Within HSE06 on r2SCAN geometries, an O atom (bonded to 3 In and 1 Ga; 3.64 Å from the defect) at an O vacancy holding one H (charge +1; as H on metal; the missing O was bonded to 3 In and 1 Ga; nearest metals Ga at 1.9 Å, In at 2.3 Å, In at 2.6 Å, In at 2.7 Å and Ga at 3.6 Å) in In-Ga-O in the amorphous phase (In:Ga at. ratio 1:1) (remark: such values missed their lab check; a learned potential made the glass; the sign means little, as η is near 1) is found to have a ¹⁷O quadrupolar coupling constant C_Q of -1.79 MHz.

Within DFT (r2SCAN), an O atom (bonded to 2 Ga and 1 Zn at 1.82 to 1.93 Å) in Ga-Zn-O in the amorphous phase (Ga:Zn at. ratio 2:1) (non-defective cell, melt-quench realization 6) (remark: such values missed their lab check; a learned potential made the glass) is found to have a ¹⁷O quadrupolar coupling constant C_Q of 3.63 MHz and a η (EFG) of 0.05.

An O atom (bonded to 4 In at 2.17 to 2.29 Å) in amorphous In-Zn oxide (In:Zn = 5:1) (defect-free, quenched sample 4) was studied in DFT (r2SCAN) (remark: such values missed their lab check; a learned potential made the glass), where its ¹⁷O quadrupolar coupling constant C_Q equals 2.66 MHz and its η (EFG) equals 0.25.

Within HSE06 on r2SCAN geometries, an O atom (bonded to 2 In, 1 Ga and 1 Zn at 1.85 to 2.30 Å) in melt-quenched amorphous InGaZnO4 (quench rate 3 K/ps) (non-defective cell, melt-quench realization 6) (remark: such values missed their lab check; a learned potential made the glass) is found to have a ¹⁷O quadrupolar coupling constant C_Q of 1.91 MHz.

Within LAK on r2SCAN geometries, an O atom (bonded to 2 In and 2 Zn; 3.28 Å from the defect) at an O vacancy holding two H (charge 0; as two H on metals; the missing O was bonded to 4 Zn; nearest metals Zn at 1.7 Å, Zn at 2.0 Å, Zn at 2.5 Å, Zn at 3.1 Å and Zn at 3.4 Å) in In-Zn-O in the amorphous phase (In:Zn at. ratio 1:3) (remark: such values missed their lab check; a learned potential made the glass; includes a lasting rearrangement of the glass; the sign means little, as η is near 1) is found to have a ¹⁷O quadrupolar coupling constant C_Q of -1.61 MHz.

Within DFT (r2SCAN), an O atom (bonded to 2 Ga and 1 Zn; 3.19 Å from the defect) at an O vacancy (charge 0; the missing O was bonded to 3 Ga; nearest metals Ga at 1.4 Å, Ga at 1.7 Å, Ga at 2.4 Å, Ga at 3.5 Å and In at 3.6 Å) in amorphous mixed oxide of indium, gallium and zinc in the atomic proportions 1:4:1 (remark: such values missed their lab check; a learned potential made the glass) is found to have a ¹⁷O quadrupolar coupling constant C_Q of -5.05 MHz and a η (EFG) of 0.85.

An O atom (bonded to 2 In and 2 Ga; 3.18 Å from the defect) at an O vacancy (charge 0; the missing O was bonded to 2 In and 2 Ga; nearest metals In at 1.9 Å, Ga at 1.9 Å, Ga at 2.4 Å, In at 2.4 Å and In at 3.6 Å) in amorphous mixed oxide of indium, gallium and zinc in the atomic proportions 2:3:1 was studied in LAK on r2SCAN geometries (remark: such values missed their lab check; a learned potential made the glass; the sign means little, as η is near 1), where its ¹⁷O quadrupolar coupling constant C_Q equals 2.46 MHz.

Within DFT (r2SCAN), an O atom (neighbours Zn at 1.89 Å (which has 4 O), Zn at 1.91 Å (5 O), In at 2.10 Å (6 O); 3.59 Å from the defect) at an O vacancy with one H 3.3 Å away (charge -1; as H on metal; the missing O was bonded to 3 In and 1 Zn; the metals nearest to the vacant site are In at 1.7 Å, In at 2.1 Å, In at 2.5 Å, In at 2.7 Å and Zn at 3.7 Å) in amorphous mixed oxide of indium, gallium and zinc in the atomic proportions 3:1:2 (remark: such values missed their lab check; a learned potential made the glass; it may ionize in a larger cell; metals trap two of the electrons, and in HSE06 such forms are almost never as stable as charge +1) is found to have a ¹⁷O quadrupolar coupling constant C_Q of 3.54 MHz and a η (EFG) of 0.51.

Within HSE06 on r2SCAN geometries, an O atom (neighbours Ga at 1.83 Å (which has 4 O), Zn at 1.93 Å (5 O), In at 2.27 Å (6 O); H at 2.24 Å; 2.24 Å from the defect) at an O vacancy with one H 2.9 Å away (charge -1; as H on metal; the missing O was bonded to 2 Ga and 1 Zn; the metals nearest to the vacant site are In at 2.1 Å, In at 2.1 Å, Zn at 2.2 Å, Zn at 3.3 Å and Ga at 3.4 Å) in amorphous mixed oxide of indium, gallium and zinc in the atomic proportions 2:1:2 (remark: such values missed their lab check; a learned potential made the glass; it may ionize in a larger cell; metals trap two of the electrons, and in HSE06 such forms are almost never as stable as charge +1; includes a lasting rearrangement of the glass) is found to have a ¹⁷O quadrupolar coupling constant C_Q of 5.18 MHz and a η (EFG) of 0.13.

An O atom (bonded to 3 In and 1 Ga; 3.24 Å from the defect) at an O vacancy holding one H (charge +1; as H on metal; the missing O was bonded to 3 In and 1 Ga; nearest metals In at 2.2 Å, In at 2.2 Å, In at 2.2 Å, Ga at 2.3 Å and Ga at 4.0 Å) in amorphous In-Ga oxide (In:Ga = 2:1) was studied in HSE06 on r2SCAN geometries (remark: such values missed their lab check; a learned potential made the glass), where its ¹⁷O quadrupolar coupling constant C_Q equals 2.16 MHz.

Within LAK on r2SCAN geometries, an O atom (bonded to 2 In and 1 Ga; 3.23 Å from the defect) at interstitial H (charge +1; as a hydroxyl; nearest metals In at 2.5 Å, Zn at 2.5 Å, Zn at 2.8 Å, In at 2.9 Å and In at 3.0 Å) in amorphous mixed oxide of indium, gallium and zinc in the atomic proportions 3:2:1 (remark: such values missed their lab check; a learned potential made the glass) is found to have a ¹⁷O quadrupolar coupling constant C_Q of 4.32 MHz.

An O atom (bonded to 3 In; 4.00 Å from the defect) at interstitial H (charge -1; as H on metal; nearest metals Ga at 1.7 Å, In at 1.9 Å, Ga at 3.1 Å, Ga at 3.2 Å and In at 3.2 Å) in amorphous In-Ga oxide (In:Ga = 1:2) was studied in DFT (r2SCAN) (remark: such values missed their lab check; a learned potential made the glass; usually not the lowest form at this charge; includes a lasting rearrangement of the glass), where its ¹⁷O quadrupolar coupling constant C_Q equals 3.31 MHz and its η (EFG) equals 0.20.

An O atom (bonded to 1 In, 1 Ga and 1 Zn; 3.73 Å from the defect) at an O vacancy (charge +2; the missing O was bonded to 1 In, 1 Ga and 2 Zn; nearest metals Ga at 2.5 Å, In at 2.6 Å, Zn at 2.6 Å, Zn at 3.4 Å and Ga at 3.5 Å) in amorphous mixed oxide of indium, gallium and zinc in the atomic proportions 1:2:1 was studied in DFT (r2SCAN) (remark: such values missed their lab check; a learned potential made the glass), where its ¹⁷O quadrupolar coupling constant C_Q equals 5.60 MHz and its η (EFG) equals 0.55.

Within DFT (r2SCAN), an O atom (bonded to 4 Zn; 2.49 Å from the defect) at an O vacancy holding one H (charge +1; as H on metal; the missing O was bonded to 1 Ga and 2 Zn; nearest metals Zn at 1.7 Å, Zn at 1.8 Å, Ga at 2.9 Å, Zn at 3.0 Å and Zn at 3.5 Å) in Ga-Zn-O in the amorphous phase (Ga:Zn at. ratio 1:5) (remark: such values missed their lab check; a learned potential made the glass) is found to have a ¹⁷O quadrupolar coupling constant C_Q of 3.94 MHz and a η (EFG) of 0.68.

An O atom (bonded to 3 Ga; 2.95 Å from the defect) at an O vacancy with one H 2.2 Å away (charge -1; as H on metal; the missing O was bonded to 2 Ga and 1 Zn; the metals nearest to the vacant site are Ga at 1.6 Å, Ga at 1.7 Å, Zn at 2.4 Å, Ga at 3.0 Å and Ga at 3.1 Å) in Ga-Zn-O in the amorphous phase (Ga:Zn at. ratio 5:1) was studied in HSE06 on r2SCAN geometries (remark: such values missed their lab check; a learned potential made the glass; metals trap two of the electrons), where its ¹⁷O quadrupolar coupling constant C_Q equals 4.62 MHz.

An O atom (bonded to 4 In at 2.17 to 2.46 Å) in In2O3 with an amorphous structure (non-defective cell, melt-quench realization 7) was studied in HSE06 on r2SCAN geometries (remark: such values missed their lab check; a learned potential made the glass), where its ¹⁷O quadrupolar coupling constant C_Q equals 3.70 MHz.

An O atom (bonded to 2 In and 2 Zn; 2.88 Å from the defect) at an O vacancy holding one H (charge -1; as H on metal; the missing O was bonded to 1 In and 3 Zn; nearest metals Zn at 1.7 Å, Zn at 1.9 Å, In at 2.1 Å, Zn at 2.6 Å and Zn at 2.9 Å) in amorphous In-Zn oxide (In:Zn = 1:5) was studied in LAK on r2SCAN geometries (remark: such values missed their lab check; a learned potential made the glass; it may ionize in a larger cell; metals trap two of the electrons, and in HSE06 such forms are almost never as stable as charge +1), where its ¹⁷O quadrupolar coupling constant C_Q equals -1.41 MHz.

An O atom (bonded to 4 Zn; 2.50 Å from the defect) at an O vacancy holding two H (charge 0; as two H on metals; the missing O was bonded to 4 Zn; nearest metals Zn at 1.9 Å, Zn at 1.9 Å, Zn at 1.9 Å, Zn at 2.2 Å and Ga at 3.5 Å) in amorphous mixed oxide of indium, gallium and zinc in the atomic proportions 5:1:6 was studied in HSE06 on r2SCAN geometries (remark: such values missed their lab check; a learned potential made the glass), where its ¹⁷O quadrupolar coupling constant C_Q equals 1.25 MHz.

An O atom (bonded to 3 In and 1 Zn; to 2 In and 1 Zn without the defect; 2.95 Å from the defect) at interstitial H (charge -1; as H on metal; nearest metals In at 1.8 Å, In at 1.9 Å, In at 3.0 Å, In at 3.4 Å and Zn at 3.7 Å) in In-Zn-O in the amorphous phase (In:Zn at. ratio 2:1) was studied in LAK on r2SCAN geometries (remark: such values missed their lab check; a learned potential made the glass; usually not the lowest form at this charge; includes a lasting rearrangement of the glass), where its ¹⁷O quadrupolar coupling constant C_Q equals -2.06 MHz.

An O atom (bonded to 3 Ga; 3.19 Å from the defect) at an O vacancy (charge +2; the missing O was bonded to 3 Ga; nearest metals Ga at 1.9 Å, Ga at 1.9 Å, Ga at 2.0 Å, Ga at 3.5 Å and Ga at 3.6 Å) in In-Ga-O in the amorphous phase (In:Ga at. ratio 1:5) was studied in LAK on r2SCAN geometries (remark: such values missed their lab check; a learned potential made the glass), where its ¹⁷O quadrupolar coupling constant C_Q equals 6.35 MHz.

Within HSE06 on r2SCAN geometries, an O atom (bonded to 2 In and 2 Zn; 3.67 Å from the defect) at an O vacancy (charge +2; the missing O was bonded to 2 In and 2 Zn; nearest metals Zn at 2.2 Å, In at 2.5 Å, Zn at 2.6 Å, In at 2.6 Å and Zn at 3.3 Å) in In-Zn-O in the amorphous phase (In:Zn at. ratio 1:2) (remark: such values missed their lab check; a learned potential made the glass) is found to have a ¹⁷O quadrupolar coupling constant C_Q of -2.47 MHz.

Within DFT (r2SCAN), an O atom (bonded to 3 In and 1 Ga at 1.90 to 2.38 Å) in amorphous mixed oxide of indium, gallium and zinc in the atomic proportions 3:1:1 (non-defective cell, melt-quench realization 6) (remark: such values missed their lab check; a learned potential made the glass) is found to have a ¹⁷O quadrupolar coupling constant C_Q of 2.27 MHz and a η (EFG) of 0.41.

Within HSE06 on r2SCAN geometries, an O atom (bonded to 2 In and 1 Ga; 3.35 Å from the defect) at interstitial H (charge -1; as a hydroxyl; nearest metals Ga at 2.3 Å, In at 2.7 Å, In at 2.8 Å, In at 2.9 Å and In at 3.1 Å) in In-Ga-O in the amorphous phase (In:Ga at. ratio 3:1) (remark: such values missed their lab check; a learned potential made the glass; metals trap two of the electrons, and in HSE06 such forms are almost never as stable as charge +1; includes a lasting rearrangement of the glass) is found to have a ¹⁷O quadrupolar coupling constant C_Q of 4.77 MHz.

Within HSE06 on r2SCAN geometries, an O atom (bonded to 1 In and 3 Zn; to 2 In and 2 Zn without the defect; 3.02 Å from the defect) at an O vacancy (charge +2; the missing O was bonded to 1 Ga and 3 Zn; nearest metals Zn at 2.3 Å, Zn at 2.4 Å, Zn at 2.6 Å, Ga at 3.0 Å and Zn at 3.4 Å) in amorphous mixed oxide of indium, gallium and zinc in the atomic proportions 2:1:3 (remark: such values missed their lab check; a learned potential made the glass) is found to have a ¹⁷O quadrupolar coupling constant C_Q of 2.34 MHz.